Compound  Symmetry  measured  Method  Remark  Energy of formation [eV per atom]
SnSi3CGe3  No. 8  -  DFT (PBEsol)  -  0.28
ditantalum pentoxide  No. 139  Ta2O5 (β): formation enthalpy -489 kcal/mol (powder, 298.15 K, combustion bomb calorimetry)  r2SCAN meta-GGA  -  -2.91
PbCO4  No. 109  -  r2SCAN meta-GGA  doubtful: it includes the strain energy of another functional's geometry  -0.93
Ni2AuFe  No. 166  -  r2SCAN+rVV10  doubtful: it includes the strain energy of another functional's geometry  0.12
MnCdS2  No. 166  -  DFT (PBE)  -  -0.50
Ag4Ru  No. 2  -  DFT-LDA  not the ground state  0.44
GaAl2BN4  P3m1  -  rev-vdW-DF2  -  -0.44
Sc2PbB2O7  No. 155  -  r2SCAN meta-GGA  -  -2.81
TaTiC2  P4/mmm  -  revPBE  -  -0.83
RbVFeO6  Imma  -  vdW-DF-C09  doubtful: it includes the strain energy of another functional's geometry  -1.83
GeCTe4  No. 9  -  DFT (PBE)  -  0.47
Nb3Ta2N5  No. 12  -  MACE-MPA-0 (machine-learned potential)  -  -0.97
BAlSbAs  No. 8  -  r2SCAN meta-GGA  doubtful: it includes the strain energy of another functional's geometry  0.07
In4Te2SeS  P3m1  -  PET-MAD-S 1.6 (machine-learned potential)  doubtful: it includes the strain energy of another functional's geometry  -0.56
LiO4I  No. 88  -  PBEsol+D3  -  -0.63
CrPtO2  No. 12  -  DFT (PBE)  -  -1.35